DFT results

* amorphous gallium zinc oxide with an atomic Ga:Zn ratio of 1:2, Zn atom (bonded to 4 O; 2.37 Å from the defect) at interstitial H (charge -1; as a hydroxyl; nearest metals Zn at 2.3 Å, Zn at 2.4 Å, Zn at 2.6 Å, Zn at 2.7 Å and Ga at 3.0 Å): LAK on r2SCAN geometries (remark: such values missed their lab check; a learned potential made the glass; metals trap two of the electrons, and in HSE06 such forms are almost never as stable as charge +1; includes a lasting rearrangement of the glass) zinc-67 quadrupolar coupling C_Q 16.5 MHz
* Cu(iPr-amd) adsorbed on Al/Cu-terminated θ-CuAl2(101), iPr-amd: N,N'-diisopropylacetamidinate: rev-vdW-DF2 (remark: this method missed its lab check) adsorption energy E$_{ads}$ (negative = bound) -4.47 eV, formation energy taking Cu(s), CH$_{4}$(g), NH$_{3}$(g) and H$_{2}$(g) as the reference states 5.11 eV
* amorphous InGaZnO$_{4}$ surface with 6.9 OH groups per nm², gain peak (mostly the O-H stretch of hydrogen-bonded OH bonded to Ga and In) in the infrared difference spectrum (after less before, reacting groups only, field normal to the surface, 20 cm-1 line width) of the step O-SiH3* + H2O → O-SiH2(OH)* + H2 (earlier: SiH3(NiPr2) binds at O-H and loses NiPr2 as HNiPr2), in-plane cell area of 1.2 nm²: r2SCAN+rVV10 (remark: not checked against measurements; one small patch, and a learned potential made the glass; the product may have lower forms) infrared intensity per cell of a single line as high as the gain peak 14 km/mol
* the reaction RhCl(PF3)2* + Si* → Rh(PF3)2* + SiCl* on Rh(100): RPBE//rev-vdW-DF2 (remark: this method puts whole depositions too far uphill; a bond is so stretched that an adsorbate may be little more than its pieces; a ligand is bound by another atom than usual) reaction energy E$_{rxn}$, non-interacting separate adsorbates -0.16 eV
* perovskite SrZrO3 with 1 Y for Zr and 1 Ta for Zr in 8 formula units, lowest arrangement found, stress-free, space group P-1: HSE06 on r2SCAN+rVV10 geometries (remark: not checked against measurements) calculated band-gap energy 4.75 eV
* hexagonal GaN, fluorine-phosphorus pair (F$_{\mathrm{i}}$–P$_{\mathrm{N}}$), M$_{tot}$ = 0 μ_B at q = +1, M$_{tot}$ = 1 μ_B at q = 0: DD-r2SCAN (remark: one charge is never the lowest (negative U)) (+1/0) level relative to the valence band maximum 1.90 eV, (+1/0) level's depth below the conduction band minimum 1.79 eV
* Ga7AlAs8 (F-43m), Ru on Ga's site, an ordered alloy, on the 4a site with 4 As neighbours at a mean 2.46 Å: DD-RSH-CAM no-phonon line energy for electron trapping by the defect in charge state +1 1.02 eV
* F diffusion in fcc Al along the Σ3 (111) symmetric tilt grain boundary with tilt axis [1-10]: RPBE (remark: the same calculation in r2SCAN missed its lab check) segregation energy relative to the most stable site in bulk Al (negative = favourable) -0.07 eV
* MoSi$_{2}$ (I4/mmm, no. 139), self-supporting film (orientation (101), thickness 1.19 nm), 12 atomic planes, both surfaces ending in Si 0.99 Å above the adjacent Mo plane as cut, ordered F overlayer adsorbed on the upper surface at a coverage of 7.4 atoms nm⁻²: PBEsol on rescaled r2SCAN geometries (remark: not checked against measurements) surface binding energy per adsorbed F atom with respect to ½ F$_{2}$ (negative if favourable, not ZPE-corrected) -4.00 eV
* sulfur adatom on silver (111): r2SCAN+rVV10 (remark: not checked against measurements) adatom adsorption energy, E$_{ads}$ = E(slab+atom) − E(slab) − E(atom) -3.789 eV
* unsupported (101) thin film of I41/amd anatase TiO$_{2}$ with a thickness of 6 metal-atom layers, 2×1 surface cell, unpassivated surfaces, 1 Zn_Ti and 1 V_O per 39 Å² supercell, dopants in the central layers of the slab: r2SCAN+rVV10 (remark: not checked against measurements; the k-mesh can miss a band edge) E$_{vac}$ − E$_{VBM}$ at the surface with the higher E$_{vac}$ 7.69 eV, ionization potential (IP) at the face with the lower vacuum level 7.61 eV, EA (higher-vacuum-level surface) 4.96 eV, electron affinity (E$_{vac}$ − E$_{C}$), lower-E$_{vac}$ surface 4.87 eV, calculated band-gap energy (counting any surface states) 2.74 eV
* rock salt MgO, scandium-scandium pair (Sc$_{\mathrm{Mg}}$–Sc$_{\mathrm{Mg}}$), lowest-energy structure taken separately for each charge: hybrid DFT (HSE06) (remark: not checked against measurements) relaxation volume ΔV$_{rel}$ of the 0 charge state 10.8 Å³
* cubic Y$_{2}$O$_{3}$ (Ia-3, no. 206), nitrogen-germanium pair (N$_{\mathrm{O}}$–Ge$_{\mathrm{Y}}$), charge -1, spin 1/2, on the Y site with 6 O at a mean 2.28 Å, about C1 symmetry, nucleus: O with 1 Ge at 1.91 Å and 3 Y at 2.32 to 2.40 Å, 1.91 Å from the atom with the most spin: r2SCAN on HSE06 geometries (remark: this charge is never the stable one) ¹⁷O NQCC -4.03 MHz, net unpaired spin inside the atomic Voronoi polyhedron 0.078 electrons
* a (110) superlattice of perovskite BaTiO3 and BaZrO3, 1 and 1 cation planes in turn, stress-free, space group P4mm, pseudocubic axes a ≤ b: DFT (LDA) (remark: the same calculation in PBEsol on the r2SCAN+rVV10 structure missed its lab check) ε$_{∞}$ along a 5.50, high-frequency dielectric constant along b 5.50, optical permittivity ε$_{∞}$ along c 5.12
* amorphous In-Ga oxide (In:Ga = 1:1), O atom (bonded to 2 In and 1 Ga; 2.66 Å from the defect) at an O vacancy with one H 2.5 Å away (charge -1; as H on metal; the missing O was bonded to 3 In; the metals nearest to the vacant site are In at 1.6 Å, In at 1.9 Å, In at 2.2 Å, Ga at 3.2 Å and In at 3.5 Å): DFT (r2SCAN) (remark: such values missed their lab check; a learned potential made the glass; metals trap two of the electrons, and in HSE06 such forms are almost never as stable as charge +1) ¹⁷O quadrupole coupling constant (C_Q) 5.31 MHz, asymmetry η$_{Q}$ of the quadrupole coupling tensor 0.56
* MoO$_{2}$Br$_{2}$* dissociation to MoO$_{2}$Br* + Br* on Al/Mo(321) with 5.4 Al atoms/nm², in-plane cell area 1.11 nm²: rev-vdW-DF2 (remark: this method missed its lab check on clean surfaces' barriers) E$_{TS}$ − E(gas-phase reactant) -5.03 eV
* amorphous In-Ga-Zn oxide (In:Ga:Zn = 2:3:1), O atom (bonded to 3 In and 1 Zn; 2.67 Å from the defect) at an O vacancy (charge 0; the missing O was bonded to 2 In, 1 Ga and 1 Zn; nearest metals Zn at 1.6 Å, Ga at 1.7 Å, In at 2.4 Å, In at 2.6 Å and In at 3.5 Å): HSE06 on r2SCAN geometries (remark: such values missed their lab check; a learned potential made the glass) ¹⁷O quadrupole coupling constant (C_Q) 3.32 MHz
* transition state for diffusion of N into the Si/Ti-terminated C54-TiSi2(131) surface, axes a < b < c, the most weakly bound atom of an adsorbed layer of 9.5 N atoms/nm² (7 per cell), with the others left on the surface, between its most stable site on the surface and that up to 2.15 Å deep: rev-vdW-DF2 (remark: the layer reconstructs the surface, and other reconstructions may be lower) N vibrational frequency (lower of two transverse modes, frozen lattice) 523 cm^-1, higher of the two N vibrational frequencies perpendicular to the path (host atoms fixed) 642 cm^-1
* Si–N bond-breaking reaction between HF$_{2}$⁻ and a cluster mimicking silicon nitride (SiF$_{3}$-NHSiF$_{3}$) under aqueous conditions, 3 extra explicit H2O, [etchant] = 1 M, associative pathway: ωB97M-V/C-PCM//B3LYP-D4 (remark: this method missed its lab check; ωB97M-V's Si-N barriers are far below those from measured etch rates) ΔG‡(25 °C, largest rise from reactants or any earlier minimum) 38.2 kJ mol⁻¹, log10 k (Eyring, per bond, k in s⁻¹, 25 °C, 1 M etchant) 6.1
* α-cristobalite SiO2(101) with 4.9 single silanols per nm², band of the antisymmetric C-H stretch of CH3 bonded to two Al (the lower in wavenumber of 2 such; one mode per cell) at the reacting site after the step O-SiMe3* + Al2Me6 → O-Al2Me5* + SiMe4 (earlier: SiMe3(NMe2) binds at O-H and loses NMe2 as HNMe2), 1.6 nm² cell: r2SCAN+rVV10 (remark: the product may have lower forms) avg. bond length (stretching bonds) 1.096 Å, bond-parallel Cartesian force constant k$_{∥}$ between the two bonded atoms 29.9 eV/Å²
* gaseous PtCpMe3, name: (cyclopentadienyl)trimethylplatinum: B2GP-PLYP-D3(BJ)//ωB97X-D3(BJ) (remark: not checked against measurements) vertical ionization energy 7.96 eV, adiabatic ionization energy 7.63 eV, AEA with rearrangement upon electron attachment 0.17 eV, VDE (rearranged anion) 2.64 eV
* silicon monovacancy near the interface of SiO$_{2}$ with the (111) face of silicon, 4.0 Å into the Si from interface 1, at a site bonded to 4 Si: HISS (remark: one site in one model; shallow levels aren't counted; a nearby site is lower; a lower state of another sort isn't counted) stable charge state at the Si VBM 1 e, stable charge state at the Si CBM -1 e
* (001)-oriented hydroxylated monoclinic HfO$_{2}$ with 7.6 bridging OH per nm², recoil ejection of H from the surface, outermost H atom with 1 H-O bond to the surface, recoil along the outward surface normal, 1.06 nm² cell, 0 K: RPBE on r2SCAN geometries (remark: not checked against measurements) unrelaxed removal energy of neutral H (all atoms fixed) 4.85 eV
* Dy$_{2}$O$_{3}$ (Ia-3, no. 206), substitutional rhodium impurity at the dysprosium site, 8a site, CN = 6 (O), d$_{avg}$ = 2.28 Å: hybrid DFT (HSE06) nearest-neighbour Rh–O distance, charge state +2 1.98 Å, off-center distance of the Rh dopant, charge state +2 0.00 Å, nearest-neighbour Rh–O distance, charge state +1 2.04 Å, off-center distance of the Rh dopant, charge state +1 0.00 Å, nearest-neighbour Rh–O distance, charge state 0 2.12 Å, off-center distance of the Rh dopant, charge state 0 0.00 Å